Simulation summary

Formula, System, Method, Remark, "Reaction energy E_rxn, non-interacting separate adsorbates [eV]"
reaction Co(CH3CH(CH2)NC(CH3)NCH(CH3)CH3)(iPr-amd)* → Co(iPr-amd)* + CH3CH(CH2)NC(CH3)NCH(CH3)CH3* on Co(0001), "iPr-amd: N,N'-diisopropylacetamidinate", RPBE//rev-vdW-DF2, this method puts whole depositions too far uphill, -0.63
reaction Ru(hfac)* → Ru(CF3C(O)CC(CF3)O)* + H* on Ru(0001), hfac: hexafluoroacetylacetonate, optB88-vdW//rev-vdW-DF2, this method puts whole depositions too far uphill, -0.11